First-principles data

## MgLa2ZrO6 (P21/c), (010) surface, 5.8 Å film
r2SCAN results
electron affinity: 1.68 eV

## SnHf2S6, neutral S-site vacancy in a sheet, calculated in a cell of 36 atoms
PBEsol results
electron affinity: 5.50 eV

## CuBSSe (No. 9), (0 1 0) slab, 3.6 Å thick
HISS results
electron affinity: 3.44 eV

## SnCuAg2Se4 (No. 82), (1 0 0) slab, 11.7 Å thick
r2SCAN results
electron affinity: 5.21 eV

## HgZn4S2Te3 (Cm), (010) surface, 4.1 Å film
r2SCAN results
electron affinity: 3.25 eV

## AlSiP3 (Pnma), (100) surface, 8.8 Å film
WC results
remark: doubtful: the cells may differ in a second way, such as a distortion that only some of them made, so their differences needn't come from the stated change
electron affinity: 4.26 eV

## RhCoF6 (No. 148), (11-20) slab, 5.0 Å thick
r2SCAN results
electron affinity: 7.38 eV

## GeGaSbSe (No. 156), sheet, 1 layer thick
rVV10 results
remark: doubtful
electron affinity: 4.61 eV